DFT results

[rev-vdW-DF2] ordered W0.5Mo0.5SSe (Pm) (remark: doubtful: it includes the strain energy of another functional's geometry): heat of formation = -0.82 eV per atom
[GGA-PBE] PtCo7Ge7Si (Cm) (remark: doubtful: it includes the strain energy of another functional's geometry): heat of formation = -0.17 eV per atom
[PET-MAD-S 1.6 (machine-learned potential)] antifluorite dimagnesium germanide (Fm-3m): heat of formation = -0.36 eV per atom [measured: formation enthalpy -115 kJ/mol (CaF2 type (C1), 298 K)]
[r²SCAN] NbIn2SbO8 (Cm): heat of formation = -2.02 eV per atom
[PET-OMat-S (machine-learned potential)] Ti3TaSi4 (Pmmm): heat of formation = -0.46 eV per atom
[PBE+D3(BJ)] AuNaClI (Pmm2): heat of formation = -0.83 eV per atom
[MACE-MPA-0 (machine-learned potential)] Ni2Co3Si10 (C2/m): heat of formation = -0.46 eV per atom
[GGA-PBEsol] ordered LiTa0.5Nb0.5O3 (R3): heat of formation = -2.76 eV per atom
[GGA-PBE] ordered In0.75Ga0.25P (P-43m): heat of formation = -0.26 eV per atom
[GGA-PBE] Mn2AuGe (P4/mmm): heat of formation = 0.05 eV per atom
[DFT-LDA] PbTiS3 (Amm2): heat of formation = -1.06 eV per atom
[r²SCAN] Pb2CGe (P-6m2) (remark: doubtful: it includes the strain energy of another functional's geometry): heat of formation = 1.56 eV per atom
[GGA-PBE] Pt3Rh6Mn3B5 (P-62m): heat of formation = -0.30 eV per atom
[GGA-PBEsol] CdPbGeSe4 (I-4): heat of formation = -0.33 eV per atom
[GGA-PBE] Ga2W3Hf3 (R32): heat of formation = 0.04 eV per atom
[DFT-LDA] tin(II) oxide (Cmc21) (remark: doubtful: it relaxed to a cell whose proportions differ from the given one's by over 8%): heat of formation = -1.40 eV per atom [measured: SnO (romarchite, P4/nmm): formation enthalpy -285.8 kJ/mol, or -1.481 eV/atom]